Crystal & Symmetry & Case & Functional & Unit-cell parameter a [angstrom] & Average nearest-neighbor distance at the 6-coordinate dopant site [angstrom] & Relative variation of the volume per atom [%] \\
\hline
Cs2LiLuCl6 & Fm-3m & Sb substituting for Lu, 1 in 4 & GGA-PBE & 10.57 & 2.670 & 0.728 \\